r2SCAN predicts that FrUTaO6 [No. 76] (no spin) has a volume per atom of 18 A^3/atom.
r2SCAN predicts that Hf2TaN4 [I4/mmm] has a ΔE_f of -1.6 eV/atom.
r2SCAN predicts that BaTeF6 [No. 6] has a total magnetic moment per atom of 0.0 μB per atom.
r2SCAN predicts that PbPd4Te3 [No. 44] has a bandwidth of hyperbolic dispersion of 0.00 eV, a C* of 7, a L* value of 82, an a* of 0.00, a color coordinate b* of 7 and a smallest principal value of ħω_p of 3.93 eV.
r²SCAN+rVV10 gives ordered Cs0.5Li0.5ReO4 [No. 147] a total magnetic moment per atom of 0.0 μB per atom.
r2SCAN predicts that Na3SbO3 [I-43m] has a hole effective mass in the heaviest direction of 6.62 m_e, a vertical energy spacing from the valence band edge to the next band below of 0.00 eV, a closest approach in energy of the next band to the lowest conduction band in the vicinity of the CBM of 0.00 eV, a minimum VB1–VB2 splitting over states near the VBM of 0.00 eV, an energy separation between the CBM and the opposite-spin conduction band edge of 0.00 eV and a magnitude of the exchange splitting of the valence band edge of 0.00 eV.
DD-r²SCANH with spin-orbit coupling predicts that K2NaAlAs2 [No. 72] has a smallest vertical gap relative to the band gap E_g, both from DD-r2SCANH of 0.14 eV.
r²SCAN with independent particles and HSE06's gap, at 589 nm predicts that KCa4Ta3S12 [No. 122] has an optical birefringence at λ = 589 nm (provided ħω is below the direct bandgap) of 0.063 and an index of refraction at λ = 589 nm (if hν is below the direct bandgap) of 2.35.
r2SCAN gives MgNiPdSn2 [P3m1] a ΔE_f of -0.4 eV/atom.
r2SCAN gives Rh2ZrGa [I4/mmm] a total magnetic moment per atom of 0.0 μB per atom.
r2SCAN predicts that V4MoO13 [No. 6] has a total magnetic moment per atom of 0.0 μB per atom.
r²SCAN+rVV10 gives Au3TaTe4 [No. 121] a ΔE_f of 0.0 eV/atom.